First-principles data

| crystal | system | method | remark | d_min(Hf–O) [Å] | longest Hf–O bond [Å] | interatomic distance between bonded Hf and F atoms [Å] | shortest Hf–F bond length to the adsorbate [Å] | maximum Hf–F bond distance to the adsorbate [Å] |
|---|---|---|---|---|---|---|---|---|
| amorphous HfO₂ surface at a coverage of 6.7 F atoms per nm² | surface Hf atom (bonded to 4 O and F, and to 2 F of the adsorbate; 3.3 Å below the adsorbate-free surface's top heavy atom) beside reacted NF3 (split into NO (with O from the slab, with no bond to the surface) and 3 × F (on Hf)), surface concentration Γ = 0.84 nm⁻² | r2SCAN+rVV10 | one small patch, and a learned potential made the glass; the surface is metastable, as it has a lower form; other products may be lower | 2.04 | 2.11 | 2.04 | 2.03 | 2.72 |